DFT results

NaAgSe (P4/nmm), 1 + 1 superlattice / HSE06 / calculated band gap 0.81 eV
Mg3In3Si2 (Pm) / PBEsol / calculated band gap 0.00 eV
Hg2SiGeN4 (P3m1), 1 + 1 superlattice / r2SCAN / calculated band gap 0.00 eV
rhombohedral BiAlO<sub>3</sub> (R3c) / HSE06 / calculated band gap 3.97 eV
Cu<sub>2</sub>ScGaO<sub>4</sub> (P-3m1), 1 + 1 superlattice / GW (G0W0@PBE) / calculated band gap 2.23 eV
NaLiTe (P4/nmm) / PBEsol / calculated band gap 2.29 eV
CsSnClIBr (P4/mmm), 2 + 2 superlattice / PBEsol / calculated band gap 0.19 eV
CoTe<sub>2</sub>, isolated sheet, two layers, turned 180°, Te over Co / PW91 / calculated band gap 0.00 eV
HfSeS (P3m1), 1 + 1 superlattice / GW (G0W0@PBE) / calculated band gap 1.25 eV
SnGeSe2 (Cmc21) / PBE0@PBE / calculated band gap 0.58 eV
Pt<sub>2</sub>S<sub>2</sub>SeTe (Pm) / LAK / calculated band gap 0.00 eV
WSeTe, sheet, two layers, turned 180°, Te over Se / LDA / calculated band gap 0.87 eV
face-centered cubic Li / LDA (VWN) / calculated band gap 0.00 eV; vs experiment: Li (bcc, Im-3m): band gap 0 eV (a metal, no gap)
antiperovskite Li<sub>3</sub>OBr (Pm-3m) / PBEsol / calculated band gap 4.32 eV
α-cristobalite AlPO<sub>4</sub> / PBE / calculated band gap 5.78 eV; vs experiment: AlPO4 (phase not stated): optical gap 8.1 eV
Sb<sub>2</sub>Se<sub>2</sub>Te, isolated sheet, two layers, parallel, Se over Se / LDA / calculated band gap 0.55 eV